First-principles data

Q: What does DFT-PBE give for orthorhombic BaAl2TiO6 (space group Imm2, No. 44)?
A: The hole mass (harmonic mean over directions) is 1.210 m_e.

Task: estimate the SevenNet-0 (machine-learned potential) result for t-hafnia (+2% (001) biaxial strain).
Answer: energy relative to the unstrained cell 15.44 meV/atom and mean in-plane stress, positive in tension 10.80 GPa

Task: estimate the HSE06@PBE result for tetragonal RbLiTa2O6 (space group P4/mmm, No. 123).
Answer: computed band gap 3.98 eV

Task: estimate the DFT (r2SCAN) result for tetragonal TiNb3Ru4 (space group P4/mmm, No. 123).
Answer: density of states within about 0.2 eV of the Fermi level 1.063 states/eV per atom

Q: What does LAK give for trigonal Cd5HgS5Se (space group P3m1, No. 156)?
A: The mean electron effective mass is 0.16 electron masses.

Q: What does DFT-PBEsol give for orthorhombic Co3Pd (space group Imm2, No. 44) (AFM, alternating (100) planes)?
A: The density is 10.17 g/cm³ and the mean distance to the nearest neighbour is 2.481 Å.

Q: What does DFT-PBEsol give for cubic PtPdSi (space group F-43m, No. 216)?
A: The density of states within about 0.2 eV of the Fermi level is 0.458 states/eV per atom and the mean Fermi velocity is 6.350 10⁵ m/s.

Task: estimate the PET-MAD-S 1.6 (machine-learned potential) result for trigonal ordered Hg0.5Zn0.5Se (space group P3m1, No. 156) (under an applied pressure of 1.5 GPa).
Answer: volume 25.4 Å³ per atom

Task: estimate the SevenNet-0 (machine-learned potential) result for orthorhombic TiVSi4 (space group Amm2, No. 38).
Answer: bulk modulus 144 GPa

Task: estimate the SCAN result for monoclinic ordered Ta0.5Nb0.5Si2 (space group P2, No. 3) (remark: doubtful: it includes the strain energy of another functional's geometry).
Answer: formation energy -0.46 eV per atom

Task: estimate the DFT (r2SCAN) result for rhombohedral PtCu4 (space group R-3m, No. 166) (+1.5% (0001) biaxial strain).
Answer: lattice constant a 2.676 Å, lattice constant c 30.86 Å, density 11.70 g/cm³, mean distance to the nearest neighbour 2.537 Å, shortest distance from Cu to its first shell of neighbours 2.503 Å and longest distance from Cu to its first shell of neighbours 2.676 Å

Task: estimate the PET-OMat-S (machine-learned potential) result for monoclinic CoNi3Ge2Si2 (space group Pm, No. 6) (ε_[010] = -3%, uniaxial).
Answer: volume 12.7 Å³ per atom